First-principles data

Cu2 Ge1 Hg1 Se3 Te1 (space group Ama2) by DFT-r2SCAN → mean atomic volume 25 Å3/atom
C1 N3 Ta2 Zr2 (space group Imm2) by DFT-r2SCAN → electronic density of states near the Fermi level (within about 0.2 eV) 0.429 states/eV per atom
high-pressure clinoenstatite (magnesium metasilicate) (space group C2/c) by DD-RSH-CAM → onset energy of strong light absorption (abs. coeff. 10/μm) 10.31 eV, reflectance R at λ = 589 nm 4.562 %, real part of the complex refractive index at 589 nm 1.543, imaginary part of the refractive index at 589 nm 0.000, real part of the complex refractive index at 193 nm 1.617, imaginary part of the refractive index at 193 nm 0.000 [measured: MgSiO3 (phase not stated): refractive index 1.65 (at 589 nm)]
As2 Pt1 Rb4 (space group R-3m), under an applied pressure of 6 GPa by DFT (LDA) → calculated electronic band gap 0.0 eV
Mg1 Mn7 S4 Se4 (space group P3m1) by DFT-PBEsol (remark: not the ground state) → electronic density of states near the Fermi level (within about 0.4 eV) 0.442 states/eV per atom, spin polarisation of the electronic states near the Fermi level -66.17 %, largest atomic spin magnetic moment 4.148 μ_B
V4 W3 (space group R-3m) by DFT-r2SCAN → electronic density of states near the Fermi level (within about 0.2 eV) 0.995 states/eV per atom
Fe6 Mn2 Pd1 Pt1 (space group P4mm) by DFT-HSE06 (remark: doubtful) → formation enthalpy -0.1 eV/atom
Ag1 Co1 Cu4 Sn2 (space group Pmm2) by optPBE-vdW → net magnetization 0.1 μB/atom
Hg1 Mg2 S4 Zn1 (space group I-42m) by DFT-r2SCAN → harmonic average of the effective mass of holes over crystal directions 0.498 m_e
Cd4 S3 Se2 Zn1 (space group R3m) by optB88-vdW → calculated electronic band gap 0.8 eV
Hf3 N4 Y2 (space group P-3m1), lattice fixed to that of Sc2Hf3N4 by DFT-HSE06 → calculated electronic band gap 0.0 eV
Cu1 Ni5 P1 (space group P4/mmm), lattice fixed to that of Pt5CuP by DFT-PBEsol → net magnetization 0.0 μB/atom
Ba2FeF6 (space group I4/mmm), spins alternating (101) planes by DFT-PBEsol → mean atomic volume 15 Å3/atom
dimolybdenum carbide (space group P-31m) by GAM → calculated electronic band gap 0.0 eV [measured: MoC0.5 (alloy, β, hexagonal, P63/mmc): band gap 0 eV (a metal, no gap)]
As1 Hg2 Sb3 Sn2 (space group C2) by DFT (LDA) → formation enthalpy 0.0 eV/atom
Al3 Fe3 Si1 (space group R-3m) by DFT-PBEsol → formation enthalpy -0.4 eV/atom